DFT results

Within B3LYP-D4/C-PCM with no outer waters, aqueous [Ru(C7H6N2)(OH)(H2O)4]²⁺ (octahedral, doublet, ligand bound by 1 ring N, protonated at ring N; ligand, in any protonation state: benzimidazole) is found to have a highest vibrational wavenumber in the harmonic approximation of 3809 cm⁻¹.

aqueous [Zn(CH2N5)(OH)(H2O)2] (distorted tetrahedral, singlet, ligand bound by 1 ring N; ligand, in any protonation state: 5-aminotetrazolate) was studied in B3LYP-D4/C-PCM with no outer waters, where its highest vibrational wavenumber in the harmonic approximation equals 3815 cm⁻¹.

Within B3LYP-D4/C-PCM with no outer waters, aqueous [Si(H3SiO4)2(OH)2] (tetrahedral, singlet, ligand bound by 2 O, protonated at O ×6; ligand, in any protonation state: silicate) is found to have a highest vibrational wavenumber in the harmonic approximation of 3814 cm⁻¹.

Within B3LYP-D4/C-PCM with no outer waters, the aqueous [Pd(NO₃)(OH)(H₂O)₂] complex (square planar, singlet, ligand bound by 1 O; ligand, in any protonation state: nitrate) is found to have a highest vibrational wavenumber in the harmonic approximation of 3780 cm⁻¹.